Crystal	Symmetry	Case	Functional	CQ(⁶⁹Ga) [MHz]	Voronoi atomic spin population ρ [electrons]
hexagonal GaN	-	As-Mn pair (AsN–MnGa), charge -1, spin 5/2, about C3v symmetry, nucleus: Ga with 4 N at 1.90 to 1.99 Å, 2.84 Å from the atom with the most spin, mean of 3 alike	PBEsol on HSE06 geometries	8.58	0.013
beta-Ga2O3	C2/m	Zn on Ga's site next to interstitial Li, charge +2, spin 1, on the Ga site with 4 O at a mean 1.84 Å, about Cs symmetry, nucleus: Ga with 4 O at 1.82 to 1.86 Å, 3.25 Å from the atom with the most spin, mean of 2 alike	PBEsol on HSE06 geometries	18.1	-0.001